We ran DFT-r2SCAN on the W$_{5}$N$_{8}$ (10-12) surface (space group P6$_{3}$/mmc) and found that its surface energy is 1.68 J/m2.